First-principles data

[r²SCAN+U] Cu2FeF9 (P-3m1): ΔE to next VB (same spin) = 0.00 eV
[r²SCAN+U] O₁₂P₄W (C2/c, #15): ΔE to next VB (same spin) = 0.00 eV
[r²SCAN+U] NaGd2WO6 (C2/m): ΔE to next VB (same spin) = 2.05 eV
[r²SCAN+U] O₈PaTi₂U (P1, #1): ΔE to next VB (same spin) = 0.48 eV
[r²SCAN+U] Cl₄F₂K₂V (C2/m, #12): ΔE to next VB (same spin) = 0.10 eV
[r²SCAN+rVV10] Cs₂Gd₂SSe₃ (P3m1, #156): ΔE to next VB (same spin) = 0.00 eV
[r²SCAN+U] MnO₄P (C2/c, #15): ΔE to next VB (same spin) = 0.00 eV
[r2SCAN] Ag₂S₆TaV₂ (P1̄, #2): ΔE to next VB (same spin) = 0.17 eV
[r²SCAN+U] Ba2Mo3O10 (C2/m): ΔE to next VB (same spin) = 0.66 eV
[r²SCAN+U+rVV10] Tl2FeCl3F (Immm): ΔE to next VB (same spin) = 0.64 eV
[r²SCAN+U] FNaNiO₄S (C2/c, #15): ΔE to next VB (same spin) = 0.00 eV
[r²SCAN+rVV10] K₂Li₂Te₄U (C2/m, #12): ΔE to next VB (same spin) = 0.05 eV
[r²SCAN+U] Ca₂MoO₆Sc (C2/m, #12): ΔE to next VB (same spin) = 1.60 eV
[r²SCAN+rVV10] Cs2PaI2Cl4 (I4/mmm): ΔE to next VB (same spin) = 2.10 eV, energy spacing ΔE between the α- and β-spin valence-band tops = 2.13 eV
[r²SCAN+rVV10] CsGdMgS3 (Cmcm): ΔE to next VB (same spin) = 0.00 eV
[r2SCAN] scheelite GdO₄V: ΔE to next VB (same spin) = 0.00 eV
[r²SCAN+U] F₄H₂Mn (Fddd, #70): ΔE to next VB (same spin) = 0.45 eV
[r²SCAN+rVV10] C₉H₁₃Cl₂CuN₃ (P1̄, #2): ΔE to next VB (same spin) = 0.08 eV
[r²SCAN+rVV10] HgI₆NpSn (P312, #149): ΔE to next VB (same spin) = 0.19 eV
[r²SCAN+rVV10] Cl₁₂OsSe₂ (Fdd2, #43): ΔE to next VB (same spin) = 0.35 eV
[r²SCAN+U] CrLiO₇P₂ (C2, #5): ΔE to next VB (same spin) = 0.00 eV
[r²SCAN+U+rVV10] Cl₉Cs₃V₂ (P6₃/mmc, #194): ΔE to next VB (same spin) = 0.03 eV
[r2SCAN] Na2CeNpN4 (P2/m): ΔE to next VB (same spin) = 0.22 eV
[r²SCAN+U+rVV10] BiI₆TlV (P312, #149): ΔE to next VB (same spin) = 0.00 eV